r²SCAN gives InHfBaSi2 (space group Cmmm) (at 1 GPa) a calculated Eg of 0.0 eV.
RPBE gives spinel nickel cobalt sulphide a mean atomic volume of 15 Å³/atom.
GGA-PBEsol predicts that CoIr2Ru3 (space group C2/m) (-1% biaxial strain in the (100) plane) has a density of states within about 0.2 eV of the Fermi energy of 1.007 states/eV per atom, a spin polarization around the Fermi energy of 0.69 %, an E_strain of 5.865 meV/atom and a mean in-plane stress (negative in compression) of -7.310 GPa.
GGA-PBE gives DyLiS2 (space group R-3m) a mean atomic volume of 20 Å³/atom.